Simulation summary

[DFT (r2SCAN)] Ag3PS4 [Pmn21]: lowest zone-centre optic mode frequency (negative when imaginary) = 23.64 cm-1, relative permittivity εr (electronic contribution, averaged over directions) = 6.435, static refractive index n(0) averaged over directions = 2.537
[DFT-PBEsol] MgZn4Se2Te3 [R3m], +1% uniaxial strain along [1-100]: lowest zone-centre optic mode frequency (negative when imaginary) = 25.99 cm-1
[hybrid DFT (HSE06)] CdMn2TiO6 [R3]: lowest zone-centre optic mode frequency (negative when imaginary) = 125.1 cm-1
[PET-OMat-S (machine-learned potential)] CrC [Fm-3m], +0.8% biaxial strain in the (110) plane: lowest zone-centre optic mode frequency (negative when imaginary) = 388.8 cm-1
[DFT-PBEsol] HfZrN2O [I4mm]: lowest zone-centre optic mode frequency (negative when imaginary) = 168.8 cm-1, relative permittivity εr (electronic contribution, averaged over directions) = 5.703, directionally averaged lattice thermal conductivity κL at room temperature = 21.71 W/(m K), mean κ_lat of the monoisotopic crystal at room temperature = 21.85 W/(m K), static refractive index n(0) averaged over directions = 2.388
[DFT (r2SCAN)] K2WOCl5 [I4mm], on the lattice of Rb2WOCl5: lowest zone-centre optic mode frequency (negative when imaginary) = -43.83 cm-1
[HISS] AuMgCu2 [P4/mmm]: lowest zone-centre optic mode frequency (negative when imaginary) = 114.9 cm-1
[PET-OMAD-S (machine-learned potential)] CMo2 [P-3m1], biaxially strained by -1.5% in the (10-10) plane: lowest zone-centre optic mode frequency (negative when imaginary) = 179.8 cm-1